Simulation summary

When 4H-SiC (P63mc) doped with 7.6×10²⁰ cm⁻³ O (1.56% of the Si sublattice) (periodic array of neutral dopants, site beside 4 C (hexagonal), at the undoped r2SCAN lattice, second-lowest competing form, site symmetry 3m) is calculated with r2SCAN (remark: not checked against measurements), the energy relative to the preferred form with site symmetry m is 0.48 eV, the average bond length around O is 2.000 angstrom, the minimum nearest-neighbor bond length d_min of O is 1.516 angstrom, the longest O nearest-neighbor bond length is 2.161 angstrom and the off-site displacement of the oxygen atom is 0.33 angstrom.